Calculated properties

Compound, Space group, System, Theory, Remark, Result
CoMn3Ni4, P4/mmm, -, GGA-PBEsol, not the ground state, density of states within about 0.2 eV of the Fermi level 1.339 states/eV per atom; spin polarisation near the Fermi level 10.98 %; shear modulus (Hill average) 120.3 GPa; Young's modulus (Hill average) 304.7 GPa; elastic constant C11 403.4 GPa; elastic constant C12 45.51 GPa
Ir2RhZn, I-4m2, -, HSEsol, -, density of states within about 0.2 eV of the Fermi level 0.440 states/eV per atom; mean Fermi velocity 5.474 10⁵ m/s
Pd2Ni, I4/mmm, under uniaxial strain of +2% in the [001] direction, BLYP, -, density of states within about 0.2 eV of the Fermi level 1.452 states/eV per atom; mean Fermi velocity 2.885 10⁵ m/s; spin polarisation near the Fermi level -69.24 %; largest spin moment on one atom 0.823 μB
Hf3Ag, P4/mmm, -, LAK, -, density of states within about 0.2 eV of the Fermi level 0.800 states/eV per atom
1T-VSe2, -, -, r²SCAN+rVV10, -, density of states within about 0.2 eV of the Fermi level 0.523 states/eV per atom; mean Fermi velocity 1.815 10⁵ m/s; spin polarisation near the Fermi level 83.70 %; largest spin moment on one atom 1.315 μB
SrPtAuZn, R3m, constrained to the SrPtCuZn lattice, r²SCAN, -, density of states within about 0.2 eV of the Fermi level 0.264 states/eV per atom
Ba2MoO4, I4/mmm, -, MN15-L, -, density of states within about 0.2 eV of the Fermi level 0.373 states/eV per atom
V4N, Cmmm, -, r²SCAN, -, "density of states within about 0.2 eV of the Fermi level 0.502 states/eV per atom; Drude plasma energy (mean over directions) 4.066 eV; resistivity times mean free path, ρλ (mean over directions) 12.47 10⁻¹⁶ Ω m²"
Nb2TiSiC4, P3m1, -, vdW-DF3-opt1, -, density of states within about 0.2 eV of the Fermi level 0.490 states/eV per atom
Ti4P5, I4/m, -, AM05, -, density of states within about 0.2 eV of the Fermi level 0.407 states/eV per atom
Ni2SnIn, P4/mmm, -, SCAN, -, density of states within about 0.2 eV of the Fermi level 0.308 states/eV per atom; mean Fermi velocity 7.621 10⁵ m/s
GeRu2O6, P-31m, -, WC, -, density of states within about 0.2 eV of the Fermi level 0.636 states/eV per atom; spin polarisation near the Fermi level 25.59 %; largest spin moment on one atom 0.525 μB
NbV3C4, Pmmm, -, rev-vdW-DF2, -, density of states within about 0.2 eV of the Fermi level 0.535 states/eV per atom
CuPO2, I-42d, -, optB88-vdW, -, density of states within about 0.2 eV of the Fermi level 0.330 states/eV per atom
Ti2VSn, Ama2, -, r²SCAN+SOC, -, density of states within about 0.2 eV of the Fermi level 1.469 states/eV per atom
PdSb2, Fm-3m, -, HSEsol, -, density of states within about 0.2 eV of the Fermi level 0.249 states/eV per atom; mean Fermi velocity 7.720 10⁵ m/s
VSi, P2_13, -, HSE06, -, density of states within about 0.2 eV of the Fermi level 0.297 states/eV per atom
NbW3, Fm-3m, -, vdW-DF2, -, density of states within about 0.2 eV of the Fermi level 0.447 states/eV per atom; mean Fermi velocity 7.611 10⁵ m/s
Hf3AlN2, Immm, -, LDA, -, density of states within about 0.2 eV of the Fermi level 0.301 states/eV per atom
Ca2IrCuC, P4/mmm, -, r²SCAN, -, density of states within about 0.2 eV of the Fermi level 0.327 states/eV per atom
RuIr5, Cmmm, -, r²SCAN, -, density of states within about 0.2 eV of the Fermi level 0.833 states/eV per atom
Sc3Sb, Pm-3n, -, GGA-PBEsol, -, density of states within about 0.2 eV of the Fermi level 1.394 states/eV per atom; shear modulus (Hill average) 38.77 GPa; Young's modulus (Hill average) 98.25 GPa; elastic constant C11 141.1 GPa; elastic constant C12 34.86 GPa; elastic constant C44 31.33 GPa
ZnNb2B6, P6/mmm, -, r²SCAN, -, density of states within about 0.2 eV of the Fermi level 0.184 states/eV per atom
Ba2IrPdO6, Fm-3m, constrained to the Ba2IrNiO6 lattice, PBEsol+U, -, density of states within about 0.2 eV of the Fermi level 0.535 states/eV per atom; spin polarisation near the Fermi level -35.03 %; largest spin moment on one atom 1.402 μB